Computed values

* monoclinic BaAu2PbO4 (C2/m, No. 12), (010) face, 9.5 Å thick layer: PW91 (remark: doubtful) density of electronic states g(E) within roughly 0.2 eV on either side of the Fermi level 0.402 states/eV per atom
* monoclinic SnSiGeN4 (Pm, No. 6): DFT (r2SCAN) orientationally averaged electronic relative permittivity εr,∞ 4.915, direction-averaged n(0) 2.217
* LuGa3, (111) film, about 10 Å thick, with Tl for the outermost Ga: PBE+D3(BJ) density of electronic states g(E) within roughly 0.2 eV on either side of the Fermi level 0.461 states/eV per atom
* Pd2PtNi5 (P4/mmm): DFT (PBEsol) cell parameter a 5.237 Å, c-axis length 3.545 Å
* rhombohedral Zn2SSe (R3m, No. 160), bismuth incorporated on the selenium sublattice, sublattice concentration 1/7: PBE+D3(BJ) (remark: doubtful: the moment doesn't fit the electron count, so bands are partly filled on this k-mesh) total magnetization of the cell 0.781 μB, maximum local spin moment 0.192 μB
* RuC2 (Pmmn): DFT (PBEsol) density of electronic states g(E) within roughly 0.2 eV on either side of the Fermi level 0.531 states/eV per atom, GH 96.90 GPa, Young's modulus E in the Hill approximation 249.2 GPa, Poisson's ratio νH in the Hill approximation 0.286, isotropic aggregate VP 6.565 km/s, transverse wave speed cT in a polycrystalline solid 3.595 km/s
* trigonal InGaP2 (P3m1, No. 156), (11-20) face, 6.1 Å thick layer: DFT (PBEsol) conduction band minimum below the vacuum level 4.48 eV
* α-Ta, hafnium substitutional, doped with 3.12% hafnium: DFT (PBE) density of electronic states g(E) within roughly 0.4 eV on either side of the Fermi level 1.332 states/eV per atom
* tetragonal RuIrSi2 (P4/mmm, No. 123), (110) face, 14.8 Å thick layer: DFT (r2SCAN) E_vac − EF 4.86 eV
* CdMg3SeTe3 (Pmm2), neutral Cd vacancy, 32-atom cell: PBE0 calculated widest band gap in the vicinity of the Fermi level 2.595 eV, calculated occupied-unoccupied gap 2.595 eV
* TiMoCS (P-6m2), (11-20) surface, 6.4 Å film: DFT (PBE) E_vac − EF 4.62 eV
* monoclinic In4TeSSe2 (Cm, No. 8): PBE+D3(BJ) density 5.361 g/cc, ⟨dNN⟩ 2.643 Å, cell parameter a 16.89 Å, unit cell dimension b 4.082 Å, c-axis length 7.030 Å, angle between the a and c axes of the conventional cell 96.84 degrees
* BiSb3Se3Te3 (P1), Pb substituting for Sb (next to 2 Se and 4 Te), 1 in 9: PBE+D3(BJ) (remark: doubtful) energy of substitution -0.29 eV
* cubic In4As3P (P-43m, No. 215), neutral arsenic self-interstitial, vs. pure elements, 32 atoms/cell: MACE-MPA-0+D3(BJ) (machine-learned potential) E_form 2.07 eV
* monoclinic Ni2Au (C2/m, No. 12), (100) face, 6.5 Å thick layer: DFT (LDA) net magnetization 0.40 μ_B/atom
* rhombohedral GeBi2Te4 (R-3m, No. 166), atomically thin sheet, 2-layer-thick film: DFT (r2SCAN) calculated lowest direct bandgap 0.849 eV; vs expt.: bulk GeBi2Te4 (R-3m): band gap 0.2 eV (0 K)